Computed values

Formula	Symmetry	Theory	Result
Bi8SiF6	P1	r²SCAN	shear modulus μ 5 GPa; Young's modulus (Y) 14 GPa
MoAs2Te2	P63/mmc	r2SCAN+rVV10	formation energy -0.17 eV atom⁻¹
TaAlSi	Fdd2	r²SCAN	total magnetic moment per atom 0.00 Bohr magnetons per atom
Mg5ZrTa2N8	P1	r2SCAN with the gap of HSE06, with independent particles	extinction coefficient κ of the film at a wavelength of 193 nm 1.26; thin-film refractive index (n) at λ = 193 nm 2.14